Computed values

Compound  Symmetry  Case  Method  Remark  Result
Rb$_{2}$ZnAsH(100) surface  P2$_{1}$/m  13.4 Å thin film  HSE  -  film thickness (nucleus to nucleus) 10.86 Å; separation of the closest pair of atoms 1.709 Å
CaZnPH(11$\bar{2}$0) surface  P6$_{3}$mc  7.9 Å thin film  HSE  -  film thickness (nucleus to nucleus) 6.180 Å; separation of the closest pair of atoms 1.655 Å
Cs$_{5}$HBr$_{4}$(100) surface  I4/mmm  10.1 Å thin film  HSE  -  film thickness (nucleus to nucleus) 7.908 Å; separation of the closest pair of atoms 3.170 Å
CsPO$_{2}$H$_{2}$(010) surface  Pnma  9.9 Å thin film  HSE  -  film thickness (nucleus to nucleus) 8.896 Å; separation of the closest pair of atoms 1.419 Å
ZrTiMn$_{4}$(10$\bar{1}$0) surface  P$\bar{3}$m1  12.4 Å thin film  GGA-PBEsol  -  film thickness (nucleus to nucleus) 11.28 Å
InGeI$_{3}$(110) surface  Cmcm  4.1 Å thin film  HSE  -  film thickness (nucleus to nucleus) 3.061 Å
SrHOI  Pnma  (010) surface, 4.2 Å film  HSE  -  film thickness (nucleus to nucleus) 4.490 Å; separation of the closest pair of atoms 0.956 Å
K$_{3}$CrH$_{6}$(110) surface  Fm$\bar{3}$m  8.9 Å thin film  HSE  -  film thickness (nucleus to nucleus) 8.129 Å; separation of the closest pair of atoms 1.727 Å
LiC$_{2}$HO$_{2}$(110) surface  P$\bar{1}$  8.9 Å thin film  HSE  -  film thickness (nucleus to nucleus) 7.436 Å; separation of the closest pair of atoms 1.083 Å
K$_{2}$HOBr(100) surface  P2$_{1}$/m  12.6 Å thin film  r²SCAN  -  film thickness (nucleus to nucleus) 10.26 Å; separation of the closest pair of atoms 0.969 Å
W$_{3}$Mo(100) surface  P4/nmm  7.9 Å thin film  r²SCAN  doubtful: the cells may differ in a second way, such as a distortion that only some of them made, so their differences needn't come from the stated change  film thickness (nucleus to nucleus) 6.119 Å; separation of the closest pair of atoms 2.566 Å
L12 YbIn$_{3}$(111) surface  -  13.2 Å thin film  r²SCAN  doubtful  film thickness (nucleus to nucleus) 10.90 Å
Co$_{3}$AgCu$_{2}$(11$\bar{2}$0) surface  P3m1  7.7 Å thin film  r²SCAN  doubtful: the cells may differ in a second way, such as a distortion that only some of them made, so their differences needn't come from the stated change  film thickness (nucleus to nucleus) 7.454 Å
NaAlH$_{4}$(101) surface  I4$_{1}$/a  13.5 Å thin film  HSE  -  film thickness (nucleus to nucleus) 12.64 Å; separation of the closest pair of atoms 1.619 Å
γ-ZrH(101) surface  -  8.1 Å thin film  r²SCAN  -  film thickness (nucleus to nucleus) 7.060 Å; separation of the closest pair of atoms 1.987 Å
CdC$_{4}$N$_{2}$H$_{4}$Cl$_{2}$(100) surface  C2/m  17.3 Å thin film  r²SCAN  -  film thickness (nucleus to nucleus) 16.04 Å; separation of the closest pair of atoms 1.082 Å
Ca2ZnGa6  C2/m  (110) surface, 10.1 Å film  r²SCAN  doubtful: the cells may differ in a second way, such as a distortion that only some of them made, so their differences needn't come from the stated change  film thickness (nucleus to nucleus) 8.658 Å
AgIn$_{12}$Bi$_{6}$(0001) surface  R$\bar{3}$  9.2 Å thin film  GGA-PBEsol  -  film thickness (nucleus to nucleus) 7.236 Å
rock-salt CrN(001) surface  Fm$\bar{3}$m  4.1 Å thin film  GGA-PBEsol  not the ground state  film thickness (nucleus to nucleus) 2.124 Å
Sr$_{2}$NH(10$\bar{1}$0) surface  R$\bar{3}$m  6.5 Å thin film  r²SCAN  -  film thickness (nucleus to nucleus) 5.904 Å; separation of the closest pair of atoms 2.209 Å
Mg$_{5}$La$_{2}$Sc(100) surface  I4/mmm  7.5 Å thin film  r²SCAN  doubtful: the cell's symmetry or starting geometry may have kept it from a lower structure  film thickness (nucleus to nucleus) 5.237 Å
BaGaGeH(11$\bar{2}$0) surface  P3m1  10.8 Å thin film  HSE  -  film thickness (nucleus to nucleus) 10.93 Å; separation of the closest pair of atoms 1.632 Å
Mg$_{2}$RuH$_{6}$(111) surface  Fm$\bar{3}$m  3.8 Å thin film  HSE  -  film thickness (nucleus to nucleus) 2.134 Å; separation of the closest pair of atoms 1.682 Å
Ca$_{2}$AsH(100) surface  P4/nmm  8.7 Å thin film  HSE  -  film thickness (nucleus to nucleus) 7.573 Å; separation of the closest pair of atoms 2.212 Å